RbTlAu<sub>2</sub>I<sub>4</sub> (No. 23), (001) facet, film thickness 13.0 Å
functional: HSE06
valence band maximum below the vacuum level: 6.7 eV

Fe4PtNi3 (R3m), (11-20) surface, 5.1 Å film
functional: PBEsol
density of states within about 0.2 eV of the Fermi energy: 1.273 states/eV per atom
spin polarization near the Fermi level: -63.59 %

WRu<sub>3</sub>CoSi<sub>5</sub> (No. 99)
functional: HSE06
density of states within about 0.4 eV of the Fermi energy: 0.344 states/eV per atom

SrRhGeSi<sub>2</sub> (No. 107), Ga replacing Si, 1 out of 10
functional: r2SCAN
density of states within about 0.4 eV of the Fermi energy: 0.373 states/eV per atom

HfRhPdSn (F-43m)
functional: PET-OMAD-S (machine-learned potential)
G<sub>VRH</sub>: 26.88 GPa
Young's modulus (Voigt–Reuss–Hill average): 76.55 GPa
elastic stiffness constant C<sub>11</sub>: 175.2 GPa
elastic stiffness constant C<sub>12</sub>: 163.7 GPa
elastic stiffness constant C<sub>44</sub>: 64.49 GPa
Poisson's ratio (Voigt–Reuss–Hill average): 0.424

Y<sub>2</sub>NiIn (No. 123)
functional: PBEsol
E<sub>form</sub>: -0.5 eV/atom

CoNi5 (Cmmm)
functional: EAM (force field)
G<sub>VRH</sub>: 69.36 GPa
Young's modulus (Voigt–Reuss–Hill average): 180.6 GPa
Poisson's ratio (Voigt–Reuss–Hill average): 0.302
longitudinal sound velocity v<sub>l</sub> (polycrystalline): 5.350 km s⁻¹
aggregate shear-wave velocity V<sub>S</sub>: 2.848 km s⁻¹
Debye characteristic temperature from elastic data: 420.9 K

MgCdZn4O6 (C2/m), (100) surface, 13.0 Å film
functional: HSE06
calculated energy band gap: 2.3 eV